## K2GeTe3O12 (space group R-3m, no. 166)
r2SCAN meta-GGA results
m_e*: 0.31 mₑ

## Tc-Rh-Sn compound TcRh6Sn (space group P4/mmm, no. 123)
r2SCAN meta-GGA results
DOS(E_F) (with SOC): 0.66 per eV per atom

## Cu5Ag (space group Cmmm)
r2SCAN meta-GGA results
interband imaginary permittivity ε″ at 0.5 eV: 10
interband imaginary permittivity ε″ at 0.75 eV: 2.7
interband imaginary permittivity ε″ at 1 eV: 1.1
interband imaginary permittivity ε″ at 1.25 eV: 0.51
interband imaginary permittivity ε″ at 1.5 eV: 0.30
interband imaginary permittivity ε″ at 2 eV: 6.7

## Sc4TeSe2 (space group Cmcm, no. 63)
r2SCAN meta-GGA results
N_3d(E_F) of Sc in states/(eV·Sc atom): 0.78
N_5s(E_F) of Te in states/(eV·Te atom): 0.007
N_5p(E_F) of Te in states/(eV·Te atom): 0.045
N_4p(E_F) of Se in states/(eV·Se atom): 0.048

## Ca-Au-Ga compound Ca3AuGa2 (space group Cmmm, no. 65)
r2SCAN meta-GGA results
formation energy: -0.59 eV/atom

## RbHS3 (space group P2_1, no. 4)
r²SCAN+rVV10 shifted to the HSE06 gap results
n_∞: 2.01
optical dielectric constant: 4.03
refractive index n (λ = 589 nm): 2.10
long-wavelength Δn: 0.261
double refraction for 589 nm light: 0.325
Abbe value: 13

## K2CdP2O7 (space group C2/c, no. 15)
r2SCAN meta-GGA results
G-modulus: 28.8 GPa
elastic modulus: 74.4 GPa
Poisson's ratio: 0.29
density ρ: 3.64 g/cc
bulk modulus: 59.3 GPa
A^U: 0.25

## Zr4GeC2Bi (space group P-6m2, no. 187)
r2SCAN meta-GGA results
bulk modulus: 136 GPa

## Mg-Ag-Ga compound Mg3Ag4Ga2 (space group C2/m, no. 12)
r2SCAN meta-GGA results
occupation n_4d per Ag atom: 9.8
E_F-referenced center of mass of the occupied Ag 4d partial DOS: -5.54 eV
occupation n_4s per Ga atom: 1.3
E_F-referenced center of mass of the occupied Ga 4s partial DOS: -6.81 eV
occupation n_4p per Ga atom: 2.9
E_F-referenced center of mass of the occupied Ga 4p partial DOS: -3.37 eV

## Ta-Mn-Rh compound Ta2MnRh (space group P4/mmm, no. 123)
r2SCAN meta-GGA results
formation energy: -0.23 eV/atom

## Ta-V-Fe compound TaVFe2 (space group P4/mmm, no. 123)
r2SCAN meta-GGA results
magnitude of C_Q(V): 0.257 MHz
position of the highest-frequency peak in the vanadium NQR spectrum: 0.055 MHz
EFG V_zz (Fe): -0.55 ×10²¹ V/m²
asymmetry parameter of the electric field gradient at Fe: 0.00

## LaYPt4 (space group F-43m)
r2SCAN meta-GGA results
distance between nearest platinum atoms: 2.73 Å
minimum lanthanum–platinum bond distance d_min: 3.21 Å
minimum yttrium–platinum bond distance d_min: 3.21 Å

## LiSiB6 (space group Cmce, no. 64)
r²SCAN shifted to the HSE06 gap results
calculated absorption onset relative to the band gap: 0.53 eV
direct absorption edge (α = 10 μm⁻¹): 3.82 eV
α_direct at λ = 589 nm: 0.00 per μm
ideal solar cell efficiency for a 0.5 μm thick absorber with direct absorption only: 4.6 %

## calcium lanthanum molybdenum oxide (CaLa2MoO6) (space group P2_1/c, no. 14)
HSE06 hybrid DFT results
largest magnitude of the magnetisation integrated over one Mo-centred atomic sphere: 1.07 μ_B

## C13H11ClCuN3 (space group Cmc2_1, no. 36)
HSE06 hybrid DFT results
calculated direct band gap: 2.51 eV
calculated E_g^SOC: 2.45 eV

## thallium silver gallium telluride (TlAg2GaTe4) (space group I-4, no. 82)
r²SCAN+rVV10 results
calculated electronic band gap: 0.19 eV